DFT results

tetragonal BaSnF4, atomically thin sheet, number of layers: 2 by PBEsol+D3(BJ) -> VBM depth below vacuum 5.47 eV
tetragonal SnSiO<sub>4</sub> [P-42<sub>1</sub>m], neutral Sn<sub>Si</sub> center, 24-atom cell, from the pure elements by r2SCAN (remark: doubtful) -> formation energy E<sub>f</sub> 3.55 eV
Al3As2Sb [P3m1], (11-20) surface, 4.1 Å film by PBEsol -> VBM depth below vacuum 5.48 eV
MnP-type CrP by PBE -> electronic density of states near the Fermi level (within about 0.2 eV) 0.874 states/eV per atom
CrTaO4 [I41md], (110) surface, 9.3 Å film by r²SCAN+rVV10 (remark: doubtful: it includes the strain energy of another functional's geometry) -> surface formation energy 1.68 J/m2
(1 0 0) B19 WIr surface, 4.4 Å film by PBEsol -> workfunction 5.02 eV
monoclinic Ti<sub>3</sub>VO<sub>8</sub> [C2/m] by SevenNet-l3i5 (machine-learned potential) -> compression modulus 217 GPa
triclinic NaAgP<sub>4</sub>Bi<sub>2</sub>Se<sub>12</sub> [P1] by optB88-vdW (remark: doubtful) -> CBM effective mass 1.03 m_e
trigonal HfSSe [P3m1], sheet, 3 layers by r²SCAN+rVV10 -> VBM depth below vacuum 6.03 eV
trigonal SnSSe [P3m1], sheet, 2 layers by PBE+D3(BJ) -> cleavage energy E<sub>cl</sub> 0.33 J/m2
(11-20) rhombohedral Na<sub>3</sub>YCl<sub>6</sub> surface [R-3], 14.1 Å film by r2SCAN (remark: doubtful: it includes the strain energy of another functional's geometry) -> surface formation energy 0.33 J/m2
(10-10) hexagonal close-packed Ir surface, 7.1 Å film by r2SCAN -> average nearest-neighbor distance 2.634 Å, z<sub>max</sub> − z<sub>min</sub> of the slab's atomic positions 5.180 Å, minimum nearest-neighbour distance 2.618 Å
SiGe2N4 [P21/m], (010) surface, 6.0 Å film by HSE06@PBE -> calculated direct gap E<sub>g</sub>,dir 2.671 eV
orthorhombic Mo<sub>18</sub>B<sub>11</sub>P [Amm2] by r2SCAN -> lattice constant a 9.495 Å, unit-cell parameter b 8.519 Å, c-axis length 8.584 Å
monoclinic AgAl [P2/m] by PET-MAD-S 1.6 (machine-learned potential) -> E<sub>form</sub> -0.02 eV atom⁻¹
ilmenite-type MgSnO<sub>3</sub> [R-3] by MACE-MPA-0 (machine-learned potential) -> compression modulus 147 GPa
(1 1 0) monoclinic W<sub>6</sub>C<sub>5</sub> surface [C2/m], 8.7 Å film by r2SCAN -> workfunction 4.34 eV
orthorhombic InGaAlAs<sub>3</sub> [Imm2] by PBE+D3 (remark: doubtful: it includes the strain energy of another functional's geometry) -> E<sub>form</sub> -0.34 eV atom⁻¹
(11-20) hexagonal MoP surface, 6.4 Å film by PBE -> workfunction 4.43 eV
boron subarsenide (B<sub>6</sub>As), (10-11) slab, 9.7 Å film by HSE06 (remark: doubtful: the step to a band edge, which was taken from another method's bands, may not hold here) -> calculated energy band gap 0.75 eV [experiment: bulk B6As (R-3m): band gap 3.47 eV]
RuPdGe2 [P21] by PBEsol -> volume per atom 14.4 Å³/atom
orthorhombic ZrTi<sub>2</sub>TaSi<sub>8</sub> [Pmm2] by r2SCAN -> electronic density of states near the Fermi level (within about 0.4 eV) 0.334 states/eV per atom
MgZn3O4 [Pm], neutral Zn vacancy (site 3 of 3), 32-atom cell by PBE -> average displacement of first-nearest-neighbor atoms away from the defect site 0.220 Å, maximum atomic displacement in the host lattice 0.243 Å
(1 0 0) tetragonal La<sub>2</sub>Sb surface [I4/mmm], 9.3 Å film by PBE -> average nearest-neighbor distance 3.268 Å, z<sub>max</sub> − z<sub>min</sub> of the slab's atomic positions 7.525 Å, minimum nearest-neighbour distance 3.196 Å